compound  system  theory  remark  result
Nb at the Σ7 (0001) twist GB in hcp Ru  1 solute atom per 1.33 nm²  r2SCAN  not checked against measurements  segregation energy to the free surface, referenced to a substitutional solute in bulk Ru, most favourable site on either fracture surface (negative favours segregation) -0.52 eV
Ag-segregated Ru(0001)/α-quartz SiO₂(0001) coincidence interface, O-terminated  interfacial solute density of one atom per 0.82 nm², 13:4 surface cells in coincidence at 13.9°, SiO₂ side strained by -0.9% and -0.9%  r2SCAN  not checked against measurements; an idealized interface, with no sites tried inside the SiO2; the fracture surfaces are metastable; the bare oxygen-rich face may have a lower form  free-surface segregation energy of a substitutional solute in ruthenium, segregated to the Ru fracture surface (negative if bound) -1.87 eV